Calculated properties

DFT (r2SCAN) run on reduced-density amorphous InGaZnO4 (ρ = 5.53 g cm⁻³), Zn atom (bonded to 4 O; to 5 O without the defect; 2.62 Å from the defect) at interstitial H (charge +1; as a hydroxyl; nearest metals Zn at 2.5 Å, In at 2.6 Å, Zn at 2.6 Å, Ga at 2.7 Å and Zn at 2.9 Å) (remark: not checked against measurements; a learned potential made the glass; the structure isn't a minimum in HSE06; includes a lasting rearrangement of the glass; without the cell's charged background, about 0.2 eV higher per unit of positive charge; with the core hole its sign may differ) finished: Zn 1s binding energy shift in the initial-state approximation, relative to the Zn mean in the pristine film = -0.40 eV, initial-state chemical shift of the Zn 1s XPS binding energy from the same atom's defect-free value = 0.31 eV